Simulation summary

Task: estimate the hybrid DFT (HSE06) result for a Mg_Cu center in Cu1 K1 S1 (space group Pnma, #62).
Answer: transition level ε(1+/0) measured from the VBM 1.95 eV and transition level ε(1+/0) measured down from the CBM 0.99 eV

Task: estimate the DFT (r2SCAN) result for a Mn_Ga center in Ga1 N1.
Answer: transition level ε(2+/1+) measured from the VBM 0.38 eV, transition level ε(1+/0) measured from the VBM 0.81 eV and transition level ε(0/1-) measured from the VBM 1.42 eV
Experimentally, Ga1 N1 (P63mc) has a defect level above the valence band of 1.8 eV (for Mn, acceptor ionization energy).

Q: What does DFT (r2SCAN) give for the N_O–Hf_Al center in sapphire (Al₂O₃) (remark: Hf_Al–N_O(+4) may not be converged)?
A: The transition level ε(4+/2+) measured from the VBM is -0.46 eV.

Q: What does hybrid DFT (HSE06) give for a B_N center in beta-Si₃N₄ (space group P6₃/m, #176) (site 2c at 1/3 2/3 0.25)?
A: The transition level ε(2+/1+) measured from the VBM is 0.23 eV, the transition level ε(2+/1+) measured down from the CBM is 5.54 eV, the transition level ε(1+/0) measured from the VBM is 0.82 eV, the transition level ε(1+/0) measured down from the CBM is 4.95 eV, the transition level ε(0/1-) measured from the VBM is 3.73 eV and the transition level ε(0/1-) measured down from the CBM is 2.04 eV.

Task: estimate the r2SCAN with HSE06 band edges result for a La_Sr center in F7 Sr1 Ta1 (space group P2₁/m, #11) (remark: further charges may be stable; Its formation energy is below zero at every Fermi level, so either the crystal takes up this defect in bulk, or a competing phase that would limit it isn't listed).
Answer: transition level ε(1+/0) measured from the VBM 6.02 eV and transition level ε(1+/0) measured down from the CBM 1.83 eV

Task: estimate the r2SCAN with HSE06 band edges result for Al on Si's site in chalcopyrite BeSiAs2 (space group I-42d).
Answer: transition level ε(0/1-) measured from the VBM 0.06 eV and transition level ε(0/1-) measured down from the CBM 1.60 eV

Q: What does r2SCAN+rVV10 with HSE06 band edges give for an O_S center in S2 Sn1 (space group R-3m, #166) (site 6c at 0 0 0.14)?
A: The transition level ε(1+/0) measured from the VBM is 0.02 eV and the transition level ε(1+/0) measured down from the CBM is 2.25 eV.

Task: estimate the DFT (r2SCAN) result for the Ti_Hf–Sr_Hf center in baddeleyite-type HfO₂ (remark: the host may rearrange around Sr_Hf–Ti_Hf(0)).
Answer: transition level ε(0/2-) measured from the VBM 0.58 eV